At the r2SCAN meta-GGA level, S<sub>i</sub> diffusion in dinickel silicide (Pnma) (at the highest saddle for in-plane diffusion in (001), S coordinated by 4 Ni and 2 Si, host Si displaced off lattice sites) shows a lower vibrational energy ħω of S perpendicular to the migration path (host atoms fixed) of 57 meV and a higher S vibrational frequency ħω normal to the jump path in a rigid host lattice of 58 meV.